DFT results

a-InGaZnO (In:Ga:Zn = 1:4:1), O atom (bonded to 2 In and 1 Ga; to 1 In and 2 Ga without the defect; 1.65 Å from the defect) at an O vacancy holding one H (charge +1; as H on metal; the missing O was bonded to 1 In and 2 Ga; nearest metals Ga at 2.0 Å, In at 2.1 Å, Ga at 2.2 Å, Ga at 3.1 Å and In at 3.6 Å)
functional: r²SCAN
remark: such values missed their lab check; a learned potential made the glass
¹⁷O quadrupolar coupling constant C_Q: 5.34 MHz
asymmetry parameter η of the electric field gradient tensor: 0.10

amorphous In-Ga oxide (In:Ga = 1:5), O atom (bonded to 1 In and 2 Ga; 3.25 Å from the defect) at interstitial H (charge +1; as a hydroxyl; nearest metals Ga at 2.3 Å, Ga at 2.5 Å, In at 2.8 Å, Ga at 2.8 Å and In at 3.3 Å)
functional: HSE06 on r²SCAN geometries
remark: such values missed their lab check; a learned potential made the glass; includes a lasting rearrangement of the glass
¹⁷O quadrupolar coupling constant C_Q: 4.62 MHz

In-Zn-O in the amorphous phase (In:Zn at. ratio 5:1), O atom (bonded to 3 In and 1 Zn; 3.70 Å from the defect) at an O vacancy (charge +2; the missing O was bonded to 2 In and 2 Zn; nearest metals Zn at 2.3 Å, In at 2.4 Å, In at 2.4 Å, Zn at 2.7 Å and In at 3.8 Å)
functional: r²SCAN
remark: such values missed their lab check; a learned potential made the glass; the sign means little, as η is near 1
¹⁷O quadrupolar coupling constant C_Q: -3.06 MHz
asymmetry parameter η of the electric field gradient tensor: 0.90

InGaZnO₄ (amorphous, low density, 4.75 g/cm³), O atom (bonded to 2 In and 2 Zn; 3.93 Å from the defect) at an O vacancy (charge +2; the missing O was bonded to 2 In and 1 Ga; nearest metals Ga at 2.1 Å, In at 2.3 Å, In at 3.2 Å, In at 3.2 Å and Zn at 4.0 Å)
functional: LAK on r²SCAN geometries
remark: such values missed their lab check; a learned potential made the glass; includes a lasting rearrangement of the glass
¹⁷O quadrupolar coupling constant C_Q: 2.02 MHz

In-Zn-O in the amorphous phase (In:Zn at. ratio 1:2), O atom (bonded to 2 In and 2 Zn; 2.95 Å from the defect) at an O vacancy (charge +2; the missing O was bonded to 2 In and 2 Zn; nearest metals Zn at 2.2 Å, In at 2.5 Å, Zn at 2.6 Å, In at 2.6 Å and Zn at 3.3 Å)
functional: LAK on r²SCAN geometries
remark: such values missed their lab check; a learned potential made the glass
¹⁷O quadrupolar coupling constant C_Q: -2.33 MHz

In-Zn-O in the amorphous phase (In:Zn at. ratio 2:1), O atom (bonded to 3 In and 1 Zn at 1.88 to 2.24 Å), defect-free, quenched sample 8
functional: r²SCAN with semicore states
remark: such values missed their lab check; a learned potential made the glass
¹⁷O quadrupolar coupling constant C_Q: -2.06 MHz

In-Ga-O in the amorphous phase (In:Ga at. ratio 3:1), O atom (bonded to 3 In and 1 Ga; to 2 In and 1 Ga without the defect; 3.60 Å from the defect) at an O vacancy with one H 2.3 Å away (charge -1; as H on metal; the missing O was bonded to 4 In; the metals nearest to the vacant site are Ga at 1.6 Å, In at 2.2 Å, In at 2.3 Å, In at 2.6 Å and In at 3.7 Å)
functional: HSE06 on r²SCAN geometries
remark: such values missed their lab check; a learned potential made the glass; it may ionize in a larger cell; metals trap two of the electrons, and in HSE06 such forms are almost never as stable as charge +1
¹⁷O quadrupolar coupling constant C_Q: -2.49 MHz

In-Ga-O in the amorphous phase (In:Ga at. ratio 1:2), O atom (bonded to 1 In and 2 Ga; 3.01 Å from the defect) at interstitial H (charge +1; as a hydroxyl; nearest metals Ga at 2.4 Å, In at 2.6 Å, In at 2.7 Å, In at 3.0 Å and Ga at 3.1 Å)
functional: LAK on r²SCAN geometries
remark: such values missed their lab check; a learned potential made the glass
¹⁷O quadrupolar coupling constant C_Q: 4.31 MHz

Ga-Zn-O in the amorphous phase (Ga:Zn at. ratio 5:1), O atom (bonded to 3 Ga at 1.89 to 1.96 Å) (the higher in coupling of 2 such), defect-free, quenched sample 4
functional: LAK on r²SCAN geometries
remark: such values missed their lab check; a learned potential made the glass
¹⁷O quadrupolar coupling constant C_Q: 5.15 MHz

amorphous In-Ga-Zn oxide (In:Ga:Zn = 4:1:1), O atom (bonded to 3 In and 1 Ga; 3.92 Å from the defect) at an O vacancy (charge +2; the missing O was bonded to 2 In and 1 Zn; nearest metals Zn at 1.9 Å, In at 1.9 Å, In at 2.3 Å, In at 3.1 Å and In at 3.2 Å)
functional: r²SCAN
remark: such values missed their lab check; a learned potential made the glass
¹⁷O quadrupolar coupling constant C_Q: 1.70 MHz
asymmetry parameter η of the electric field gradient tensor: 0.28

In-Ga-O in the amorphous phase (In:Ga at. ratio 2:1), O atom (bonded to 3 In and 1 Ga at 2.00 to 2.29 Å), defect-free, quenched sample 6
functional: r²SCAN with semicore states
remark: such values missed their lab check; a learned potential made the glass
¹⁷O quadrupolar coupling constant C_Q: 0.96 MHz

amorphous In-Ga-Zn oxide (In:Ga:Zn = 2:1:2), O atom (bonded to 3 In; 2.97 Å from the defect) at an O vacancy holding one H (charge +1; as H on metal; the missing O was bonded to 3 In and 1 Zn; nearest metals In at 1.8 Å, Zn at 2.0 Å, In at 2.2 Å, Ga at 3.5 Å and Zn at 3.7 Å)
functional: HSE06 on r²SCAN geometries
remark: such values missed their lab check; a learned potential made the glass; includes a lasting rearrangement of the glass
¹⁷O quadrupolar coupling constant C_Q: 4.27 MHz